Simulation summary

With HISS, we obtain for an In vacancy with added 3 H near the interface of amorphous Al2O3 on bixbyite In2O3(001) (3.7 Å into the bixbyite In2O3 from interface 1) (remark: one site in one model; the same calculation in HSE06 missed its lab check) a +1/0 transition level above the VBM of bixbyite In2O3 of 1.11 eV.